Simulation summary

[r2SCAN meta-GGA] Ta2W5Mo (Pbam): formation energy per atom = -0.10 eV per atom
[r2SCAN meta-GGA] ZrPS (P4/nmm): principal component of the electric field gradient at the zirconium site = -1.42 ×10²¹ V/m², quadrupole asymmetry parameter for zirconium = 0.00, Zr quadrupolar coupling constant C_Q (absolute value) = 6.05 MHz, highest zero-field quadrupole resonance frequency of the Zr nuclei = 1.82 MHz, principal component of the electric field gradient at the phosphorus site = -8.17 ×10²¹ V/m², quadrupole asymmetry parameter for phosphorus = 0.00